PET-OMat-S (machine-learned potential) gives the (001) surface of FeB-type HfSi (Pnma) (10.5 Å film) a surface energy of 2.20 J/m².
HSE06@PBE gives a 2D slab of GaB3N3As (Cm) (1-layer-thick film) a computed band gap of 1.36 eV.
rVV10 predicts that SnGe2Sb6S3Te9 (Cm) has a formation energy of -0.20 eV per atom.
PBE predicts that a slab model of the (100) surface of MoWSi4 (thickness ≈ 9 Å, indexed as {110} in the underlying tetragonal cell, V substituted for the outermost Mo) has a magnetic moment of 0.13 μB per atom.